First-principles data

With PBEsol, we obtain for V6N (P-31m) a mass density of 6.245 g/cc, an average nearest-neighbour interatomic distance of 1.956 Å, a cell parameter a of 4.631 Å, a cell length c of 4.577 Å and an average V-site bond length (first coordination sphere) of 1.956 Å. With r2SCAN, we obtain for Pd4Mg3Al (P4/mmm) (P4/mmm order with 33% unlike pairs) a mass density of 7.134 g/cc and an average nearest-neighbour interatomic distance of 2.669 Å. With r2SCAN, we obtain for Al2TaHf3C2 (P-3m1) (P-3m1 order with 17% unlike pairs) a mass density of 10.41 g/cc, an average nearest-neighbour interatomic distance of 2.407 Å, a cell parameter a of 3.202 Å and a cell length c of 28.54 Å. Calculations on PbPdY2 (P2_1/m) with r2SCAN yield a mass density of 7.902 g/cc, an average nearest-neighbour interatomic distance of 2.961 Å, a cell parameter a of 6.142 Å, a b-axis lattice constant of 4.433 Å, a cell length c of 8.109 Å and an interaxial angle β in the conventional cell of 110.7 deg.